1. molybdenum(IV) selenide (MoSe<sub>2</sub>), two-dimensional crystal, +0.5% in-plane uniaxial strain perpendicular to the shortest lattice vector: HSE06 calculated smallest direct gap 2.039 eV